Simulation summary

Formula  Symmetry  System  Theory  Computed smallest direct gap [eV]
KNaH4N2  Pm, No. 6  under 4.5 GPa  PBE  2.130